First-principles data

| Compound | Symmetry | Case | observed | Method | Remark | Result |
|---|---|---|---|---|---|---|
| interstitial O in amorphous In-Ga-Zn-O with an In:Ga:Zn atomic ratio of 2:1:1 | - | defect of charge -1, O–Zn, O–In and O–In bonds 1.97, 2.13 and 2.19 Å long, respectively | - | r2SCAN | a learned potential made the glass | Bader charge of that O -1.05 e |
| gas-phase reaction Mo(NMe2)4 + H2O → Mo(NMe2)3(OH) + HNMe2 | - | - | - | transition-state theory on ωB97M-V//PBE0-D3(BJ) | not checked against measurements; the barrier from the reactants' complex may be much higher | log10 of the rate per molecule in s⁻¹ under 100 Pa of the co-reactant (200 °C) 1.1; log10 of the rate per molecule in s⁻¹ under 100 Pa of the co-reactant (300 °C) 1.4; log10 of the rate per molecule in s⁻¹ under 100 Pa of the co-reactant (400 °C) 1.6 |
| GaAs | F-43m | periodically ordered alloy containing 1 Al_Ga per 4 Ga lattice sites, neutral Ga3AlAs4 supercell, space group P-43m | - | PBEsol | - | mean lattice constant a (of the host's cell) 5.666 Å |
| gas-phase reaction TiCp2I2 → TiCp2I + I | - | - | - | a collision-limit estimate on PBE0-D3(BJ) | not checked against measurements | log10 of an upper bound on the high-pressure rate constant in s⁻¹ (200 °C) -1.3; log10 of an upper bound on the high-pressure rate constant in s⁻¹ (300 °C) 1.9; log10 of an upper bound on the high-pressure rate constant in s⁻¹ (400 °C) 4.2 |
| gas-phase dissociative electron attachment e⁻ + ZrMeF → ZrMe + F⁻ | - | - | - | B2GP-PLYP-D3(BJ)//ωB97X-D3(BJ) | not checked against measurements; a ground state's spin is unsure; spin-contaminated | thermochemical threshold energy at 0 K 3.37 eV |
| low quartz (SiO2) | - | palladium interstitial (Pd_i) | - | r2SCAN with HSE06 band edges | a lower state may be missing; such peaks were too low in GaN | emission peak if radiative (hole capture at charge 0) 2.62 eV |
| amorphous HfO2 on amorphous Al2O3 | - | O atom (bonded to 1 Al at 1.75 Å and 2 Hf at 2.08 to 2.13 Å; 2.1 Å from the defect's centre; 0.6 Å into the amorphous Al2O3 from the interface) at an O vacancy (charge +2; 1.9 Å into the amorphous Al2O3 from the interface) in a stack | - | HSE06 | one small model of the interface; includes a wider rearrangement of the stack | intrinsic-atomic-orbital (IAO) charge of O (ground state) -0.81 e |
| fluorite-type NiSi2 | - | - | formation enthalpy -20.7 kcal/mol, or -0.299 eV/atom (CaF2 type) | optB88-vdW//rev-vdW-DF2 in VASP | - | formation energy -0.25 eV/atom |
| MoI4* + SiH3* → MoI3* + SiH3I* on Mo3Si(110) (Si termination) | - | - | - | rev-vdW-DF2 | this method puts whole depositions too far uphill | reaction energy (each species adsorbed separately) -0.64 eV |
| hydroxylated MgO(111) surface with 13.1 bridging OH groups per nm² | - | C atom (in C6H6N; bonded to N and 2 C) of the adsorbed product of the step OH* + aniline → NHPh* + H2O, coverage 1.09 × 10¹⁴ cm⁻² | - | PBEsol ΔSCF on r2SCAN+rVV10 geometries | not checked against measurements; the product may have lower forms | core-level C 1s binding-energy shift (relative to C bonded to N and 2 C in gaseous aniline) -2.98 eV |
| beta-Si3N4 | P6_3/m | complex formed by a germanium-on-silicon substitution and an oxygen-on-nitrogen substitution (Ge_Si–O_N), charge 0, spin 1/2, on the N site with 3 Si at a mean 1.73 Å, about Cs symmetry, nucleus: Ge with 3 N at 1.84 to 1.86 Å, part of the defect and with the most spin | - | r2SCAN on HSE06 geometries | this charge is never the stable one | quadrupole coupling eQVzz/h of ⁷³Ge 8.18 MHz; net spin on the atom (in its Voronoi cell) 0.513 electrons |
| tetragonal PbZr0.5Ti0.5O3(001) film (space group P4mm) between two short-circuited NbO2-terminated SrNbO3(001) electrodes | - | 17 cation planes thick, ending in PbO, ordered alloy, cubic perovskite SrNbO3 strained to fit the film, abrupt single-domain model | - | HSE06 band edges on the r2SCAN+rVV10 line-up | this method missed its lab check; sensitive to spin; carriers spilled into the film in r2SCAN+rVV10, so barriers and fields reflect a pinned band edge, not the interface | electron barrier (interface that the polarization points away from) 0.38 eV; electron barrier (interface that the polarization points toward) -0.09 eV; hole barrier (interface that the polarization points away from) 3.16 eV; hole barrier (interface that the polarization points toward) 3.63 eV |
| amorphous SiOₓ with x = 1.5 (modelled as Si44O66) | - | reaction Si-O + H2O → Si-OH + H-O of one molecule with one Si-O bond, at one 1.6 Å bond picked as typical, with the attacked Si bonded to 4 O, and the leaving O to 2 Si at an angle of 156° to the bond | - | r2SCAN+rVV10 | the glass is a bond-switching model; the attacked bond doesn't fully break; a higher saddle may lie on the way | theoretical gap of the cell at Γ (at the transition state) 2.89 eV |
| isolated neutral F–Cl atom pair | - | lowest state found, referenced to the free atoms | - | scalar-relativistic MP2 | not checked against measurements | interaction energy (1.4 Å apart) -1.700 eV; interaction energy (1.5 Å apart) -2.562 eV |
| ZrAl | Cmcm | Zr excess of 0.2 at.% | - | PBEsol + dilute-defect thermodynamics | the same calculation in r2SCAN missed its lab check on diffusion in compounds | effective activation energy at 300 °C of diffusion by the Al vacancy, formation plus migration (along a) 3.54 eV; effective activation energy at 300 °C of diffusion by the Zr vacancy, formation plus migration (along a) 4.99 eV; effective activation energy at 300 °C of diffusion by the Al antisite-vacancy pair, formation plus migration (along a) 7.15 eV; effective activation energy at 300 °C of diffusion by the Zr antisite-vacancy pair, formation plus migration (along a) 2.88 eV; effective activation energy at 300 °C of diffusion by the Al interstitial, formation plus migration (along a) 3.48 eV; effective activation energy at 300 °C of diffusion by the Zr interstitial, formation plus migration (along a) 3.80 eV |
| Si substituting for Rh at the Σ3 (112)[1-10] symmetric tilt grain boundary in RhAl with the CsCl structure | - | energetically preferred site, 0.87 nm² of boundary area per solute atom | - | r2SCAN | - | shortest Si-Rh distance from the solute 2.40 Å; shortest Si-Al distance from the solute 2.65 Å; Bader charge of the Si solute -0.80 e; Voronoi volume of the Si solute 14.1 Å³ |